Simulation summary

Formula & Space group & Case & Method & Remark & Formation energy [eV] \\
\hline
TaNb14Mo & P4/mmm & neutral vacant Nb site (Va_Nb) (site 3 of 5), 32-site supercell, all Δμ = 0 relative to the elemental phases & DFT-r2SCAN & - & 2.84 \\
BaAu2O2 & I41/amd & neutral vacant O site (Va_O), 30-site supercell, all Δμ = 0 relative to the elemental phases & DFT-HSE06 & doubtful: it includes the strain energy of another functional's geometry & 2.02 \\
Ca4Al3Si & Pmm2 & neutral vacant Ca site (Va_Ca) (next to 3 Al and 4 Si), 32-site supercell, all Δμ = 0 relative to the elemental phases & DFT-PBEsol & - & 2.67 \\
MgCdIn4O8 & C2/m & neutral O interstitial, 28-atom cell, from the pure elements & DFT-PBEsol & - & 1.40 \\